DFT results

With DFT (PBEsol), we obtain for Mg3RuRh2Sn3 (P-62m) a D(E) averaged from about 0.4 eV below to about 0.4 eV above EF of 0.482 states/eV per atom. Calculations on CaRh3Ge2 (P6/mmm) with HSEsol (remark: doubtful) yield a D(E) averaged from about 0.4 eV below to about 0.4 eV above EF of 0.299 states/eV per atom. With HSE06 hybrid DFT, we obtain for Fe incorporated on the Ni sublattice (6-fold site) in HfNiAl (P-62m) (substitution level 1/9) a D(E) averaged from about 0.4 eV below to about 0.4 eV above EF of 0.328 states/eV per atom. Calculations on Se incorporated on the O sublattice in rutile VO2 (with 25% selenium) with DFT (PBEsol) yield a D(E) averaged from about 0.4 eV below to about 0.4 eV above EF of 0.549 states/eV per atom, a spin polarization near the Fermi level of 64.92 %, a cell spin magnetic moment of 2 μ_B and a maximum spin magnetic moment on a single atom of 0.995 μ_B. Calculations on MnCr3Ga2 (Amm2) with vdW-DF-cx yield a D(E) averaged from about 0.4 eV below to about 0.4 eV above EF of 0.763 states/eV per atom. With DFT (PBEsol), we obtain for Co substituting for Zn in Mn6ZnGeN2 (P4/mmm) (1 in 4) a D(E) averaged from about 0.4 eV below to about 0.4 eV above EF of 0.878 states/eV per atom, a spin polarization near the Fermi level of -14.79 %, a cell spin magnetic moment of 29.64 μ_B and a maximum spin magnetic moment on a single atom of 2.118 μ_B. With DFT-LDA, we obtain for Sn substituting for Si (site 1 of 3) in Mg9Si5 (P63/m) (1 in 10) a D(E) averaged from about 0.4 eV below to about 0.4 eV above EF of 0.119 states/eV per atom. Calculations on a neutral vacancy on the Sn sublattice in Zr5BSn3 (P63/mcm) (cell size N_atoms = 36) with WC yield a D(E) averaged from about 0.4 eV below to about 0.4 eV above EF of 0.685 states/eV per atom. Calculations on S incorporated on the Se sublattice in Sc3Bi2Se (C2/m) (substitution level 1/6) with HSE06 hybrid DFT yield a D(E) averaged from about 0.4 eV below to about 0.4 eV above EF of 0.346 states/eV per atom. Calculations on Ge incorporated on the Si sublattice (site 1 of 3) in La2Pt3AgSi4 (P-4m2) (with 25% germanium) with vdW-DF3-opt2 yield a D(E) averaged from about 0.4 eV below to about 0.4 eV above EF of 0.456 states/eV per atom. Calculations on a neutral vacancy on the Y sublattice (next to 3 S and 3 Te) in Y3Te2S2 (P-1) (cell size N_atoms = 35) with SOGGA yield a D(E) averaged from about 0.4 eV below to about 0.4 eV above EF of 0.186 states/eV per atom. With HSE06 hybrid DFT, we obtain for a neutral vacancy on the Se sublattice in Zr3Ti3CoSe2 (P31m) (cell size N_atoms = 27) a D(E) averaged from about 0.4 eV below to about 0.4 eV above EF of 0.629 states/eV per atom. With r2SCAN meta-GGA, we obtain for Ta3Nb4Fe (P4/mmm) a D(E) averaged from about 0.4 eV below to about 0.4 eV above EF of 1.056 states/eV per atom, a spin polarization near the Fermi level of 1.49 % and a maximum spin magnetic moment on a single atom of 1.898 μ_B. Calculations on AgBi3Te4 (I4/mmm) with r2SCAN+D3(BJ)-ATM yield a D(E) averaged from about 0.4 eV below to about 0.4 eV above EF of 0.478 states/eV per atom. Calculations on Mg substituting for Al in NiAs-type AlAs (P63/mmc) (1 in 18) with DFT-LDA yield a D(E) averaged from about 0.4 eV below to about 0.4 eV above EF of 0.285 states/eV per atom. With optB88-vdW, we obtain for neutral Ar in an interstitial position in Zr3SnTe8 (P63mc) (cell size N_atoms = 24) a D(E) averaged from about 0.4 eV below to about 0.4 eV above EF of 0.430 states/eV per atom. With DFT (PBEsol), we obtain for Tl incorporated on the Al sublattice (12-fold site) in Au7Al5 (C2/m) (substitution level 1/15) a D(E) averaged from about 0.4 eV below to about 0.4 eV above EF of 0.278 states/eV per atom. With HSE12, we obtain for YIr2 (P63/mmc) a D(E) averaged from about 0.4 eV below to about 0.4 eV above EF of 0.341 states/eV per atom. With DFT-LDA, we obtain for Pt substituting for Rh in NbRh3 (Pm-3m) (3.7% Pt) a D(E) averaged from about 0.4 eV below to about 0.4 eV above EF of 0.620 states/eV per atom. Calculations on a neutral Ir vacancy in IrB3 (P63/mmc) (32-atom cell) with DFT-LDA yield a D(E) averaged from about 0.4 eV below to about 0.4 eV above EF of 0.320 states/eV per atom. Calculations on Ta4W8PS19Se4 (P1) with rVV10 yield a D(E) averaged from about 0.4 eV below to about 0.4 eV above EF of 0.434 states/eV per atom. With DFT (PBEsol), we obtain for Co incorporated on the Pd sublattice (site 2 of 2) in VPd3Au12 (P4/mmm) (substitution level 1/6) a D(E) averaged from about 0.4 eV below to about 0.4 eV above EF of 0.641 states/eV per atom, a spin polarization near the Fermi level of 5.95 %, a cell spin magnetic moment of 7.459 μ_B and a maximum spin magnetic moment on a single atom of 2.365 μ_B. With DFT (PBEsol), we obtain for L12 Pt3Al a D(E) averaged from about 0.4 eV below to about 0.4 eV above EF of 0.591 states/eV per atom. With HSE06 hybrid DFT, we obtain for Zn incorporated on the Ni sublattice in Ir7Ni (Fm-3m) (substitution level 1/4) a D(E) averaged from about 0.4 eV below to about 0.4 eV above EF of 0.570 states/eV per atom, a spin polarization near the Fermi level of -17.56 %, a cell spin magnetic moment of 7.703 μ_B and a maximum spin magnetic moment on a single atom of 1.353 μ_B.